[revPBE] Y₂Si₂O₇ (P2₁/m): computed band gap Eg = 5.50 eV
[GGA-PBE] Zr₂Nb₃C₂N₃ (Cm), +4.5% axial strain along [100] at fixed cross-section: computed band gap Eg = 0.00 eV
[GGA-PBEsol] SnCSi (C2/m): computed band gap Eg = 0.00 eV
[rev-vdW-DF2] ordered Ge₀.₇₅Si₀.₂₅O₂ (C2/m): computed band gap Eg = 2.10 eV